Cu2ZnSnS4 (I-4), Ru substituting for Sn, 1 in 4 by optB88-vdW -> calculated widest gap near the Fermi level 0.377 eV, calculated gap between filled and empty levels 0.377 eV
YZn3, (001)-oriented film, ca. 10 Å thick, outermost zinc exchanged for cadmium by optB88-vdW (remark: doubtful) -> density of states within about 0.2 eV of the Fermi level 0.538 states/eV per atom
HfSnGe2O8 (C2/m), nitrogen substituting for oxygen (next to 1 Ge, 1 Hf and 1 Sn), sublattice concentration 1/24 by HSE12s -> calculated widest gap near the Fermi level 3.527 eV, calculated gap between filled and empty levels 3.527 eV, net spin moment of the cell 1 μB, largest spin moment on one atom 0.710 μB
(010) Ag4Al3 surface (Cm), 4.4 Å thick film by DFT (PBEsol) -> work function 4.50 eV
AuAsO4 (I-4) by DFT (PBEsol) -> bulk modulus 52 GPa
Ca3InO (Pm-3m) by SevenNet-0 (machine-learned potential) -> bulk modulus 52 GPa
Mg4ZnSn3 (P4/mmm) by r2SCAN+D3(BJ)-ATM -> energy of formation -0.08 eV per atom
(010) Au6In2Sn surface (C2/m), 8.0 Å thick film by hybrid DFT (HSE06) -> work function 4.60 eV
YAl, (001)-oriented film, ca. 11 Å thick, outermost aluminum exchanged for gallium by DFT (r2SCAN) -> density of states within about 0.2 eV of the Fermi level 0.737 states/eV per atom
ZrCuSn (P63mc), neutral Zr vacancy, 36-atom cell by r2SCAN+SOC -> density of states within about 0.4 eV of the Fermi level 0.362 states/eV per atom
(10-11) Pd2Ni2Zn3 surface (R-3m), 7.0 Å thick film by MACE-MPA-0 (machine-learned potential) -> surface energy 1.49 J/m²
ScIn3Al4N8 (C2), neutral Sc-on-In antisite (site 2 of 2), 32-atom cell by DD-r2SCANH -> calculated widest gap near the Fermi level 3.877 eV, calculated gap between filled and empty levels 3.877 eV
Sc5Zn4Al (P4/mmm) by hybrid DFT (HSE06) -> calculated band gap 0.00 eV
NiAg8 (I4/mmm), platinum substituting for silver (next to 10 Ag and 2 Ni), sublattice concentration 1/24 by DFT (r2SCAN) -> lattice constant a 8.575 Å, lattice constant c 4.014 Å, mean distance from the doped site to its 12 nearest neighbours 2.829 Å, change in volume per atom -0.577 %
(11-20) VFe4AlSi2 surface (R-3m), 9.8 Å thick film by WC -> work function 4.75 eV
Sr2Ca (I4/mmm) by PET-MAD-S 1.6 (machine-learned potential) -> energy of formation 0.01 eV per atom